Calculated properties

Q: What does DFT-r2SCAN give for HfTi<sub>3</sub> in P6<sub>3</sub>/mmc (partner: Cu(111), face: (0 0 1))?
A: The work of adhesion W<sub>ad</sub> on Cu(111) (r2SCAN) is 3.45 J/m2.

Q: What does DFT-r2SCAN give for ScTaN2 in P63/mmc?
A: The work of adhesion W<sub>ad</sub> on Cu(111) (r2SCAN) is 1.53 J/m2, the interface energy γ<sub>int</sub> with the (111) face of copper from r²SCAN is 2.46 J/m2 and the wetting ratio W<sub>ad</sub>/2γ with Cu(111) (r²SCAN) is 0.49.